Simulation summary

Q: What does DD-PBE0 on HSE06 geometries give for a Zn atom occupying an Al lattice site complexed with a Ti atom occupying an Al lattice site (Zn_Al–Ti_Al) in wurtzite AlN (P63mc) (charge -1, spin 1/2, about Cs symmetry, nucleus: Al with 4 N at 1.86 to 1.89 Å, 3.01 Å from the atom with the most spin, mean of 2 alike) (remark: the isotropic part lacks core polarization)?
A: The ²⁷Al Fermi contact coupling A_iso is 14.0 MHz and the b(²⁷Al) = (A_∥ − A_iso)/2 is 0.75 MHz.

Task: estimate the r2SCAN on HSE06 geometries result for a Zn atom occupying an Al lattice site complexed with a Ca atom occupying an Al lattice site (Zn_Al–Ca_Al) in sapphire (Al2O3) (charge -1, spin 1/2, about C1 symmetry, nucleus: Al with 6 O at 1.82 to 1.97 Å, 1.97 Å from the atom with the most spin) (remark: the isotropic part lacks core polarization).
Answer: ²⁷Al Fermi contact coupling A_iso -13.9 MHz and b(²⁷Al) = (A_∥ − A_iso)/2 0.58 MHz